[r2SCAN ΔSCF on r2SCAN+rVV10 geometries] bare Ge(100) slab with p(2×2) dimer buckling, surface Ge atom (bonded to 3 Ge, and to N of the adsorbate; 0.5 Å below the adsorbate-free surface's top heavy atom; one of 2 alike) beside the adsorbed product of the step Hf(NMe2)3* → Hf(NMe2)2* + NMe2* (earlier: Hf(NMe2)4 dissociates at its bond to NMe2), surface coverage 0.78 nm⁻² (remark: its lab check passed, but had no case like this; a 3p hole stands in for the 3d one; the product may have lower forms): core-level Ge 3d5/2 binding energy (from the vacuum level of the adsorbate-free surface, calibrated to one measured line) = 34.02 eV, core-level Ge 3d5/2 binding-energy shift (relative to the substrate's own line) = 0.22 eV, initial-state part of the Ge 3d5/2 shift (relative to the substrate's own line) = 0.04 eV, final-state (screening) part of the Ge 3d5/2 shift (relative to the substrate's own line) = 0.18 eV